Computed values

| Compound | Symmetry | Case | Functional | Result |
|---|---|---|---|---|
| SrCu2SiS4 | I-42m, No. 121 | (1 0 0) surface, film thickness 9.2 Å | PET-OMat-S (machine-learned potential) | surface energy 0.32 J/m² |
| Cs2NaLi2Br5 | C2/m, No. 12 | - | PET-OMat-S+D3(BJ) (machine-learned potential) | volume 31.6 Å³ per atom |
| Ti5Ta3C4 | R3m, No. 160 | hafnium-on-titanium substitution (site 1 of 3), site fraction 1/20 | r2SCAN | density of states within about 0.4 eV of the Fermi level 0.597 states/eV per atom |
| Zr3Au2In | P4/mmm, No. 123 | neutral zirconium monovacancy (next to 8 Au and 4 Zr), calculated in a cell of 24 atoms | HSE12s | density of states within about 0.4 eV of the Fermi level 0.741 states/eV per atom |